First-principles data

Compound, Symmetry, Functional, Result, experiment
ZnPt2Ba2, No. 71, PBE, density ρ 9.16 g/cc; decomposition energy (negative if stable) 26 meV per atom; cohesive energy Ec 3.86 eV/atom; density of states at the Fermi energy 0.65 per eV per atom, -
LaLiSb, No. 216, r2SCAN, density ρ 5.72 g/cc; cohesive energy Ec 3.56 eV/atom; density of states at the Fermi energy 0.483 per eV per atom, -
TlCoS2, R-3m, r2SCAN+rVV10, density ρ 6.90 g/cc; cohesive energy Ec 3.76 eV/atom; density of states at the Fermi energy 0.674 per eV per atom, -
AlMoB, No. 63, PBE, density ρ 6.02 g/cc; decomposition energy (negative if stable) 393 meV per atom; cohesive energy Ec 5.39 eV/atom; density of states at the Fermi energy 0.29 per eV per atom, density = 6.373 g/cm³
Al4ZrHf, No. 186, r2SCAN, density ρ 6.03 g/cc; decomposition energy (negative if stable) 1 meV per atom; cohesive energy Ec 4.96 eV/atom; density of states at the Fermi energy 0.30 per eV per atom, -
Zr2HSe, P3m1, BEEF-vdW, density ρ 6.39 g/cc; density of states at the Fermi energy 0.67 per eV per atom, -
GaMgSc, No. 189, PBE, density ρ 3.81 g/cc; decomposition energy (negative if stable) 7 meV per atom; cohesive energy Ec 3.17 eV/atom; density of states at the Fermi energy 0.18 per eV per atom, -
BiLuO4, No. 119, r2SCAN+rVV10, density ρ 7.93 g/cc; decomposition energy (negative if stable) 100 meV per atom; cohesive energy Ec 5.25 eV/atom, -
Be2BaN2, No. 140, r2SCAN, density ρ 4.53 g/cc; decomposition energy (negative if stable) -109 meV per atom; cohesive energy Ec 4.99 eV/atom, -
rock-salt LaSe, No. 225, r2SCAN, density ρ 6.36 g/cc; cohesive energy Ec 5.49 eV/atom; density of states at the Fermi energy 0.635 per eV per atom, "cohesive energy = 1062 kJ/mol, or 5.503 eV per atom (extrapolated to 0 K from high temperature, Knudsen effusion mass spectrometry)"
CuScGe, No. 189, r2SCAN, density ρ 6.23 g/cc; decomposition energy (negative if stable) -62 meV per atom; cohesive energy Ec 4.64 eV/atom; density of states at the Fermi energy 0.15 per eV per atom, -
Gd3Ni2, R-3, r2SCAN, density ρ 8.56 g/cc; decomposition energy (negative if stable) 17 meV per atom; cohesive energy Ec 4.51 eV/atom; density of states at the Fermi energy 0.73 per eV per atom, -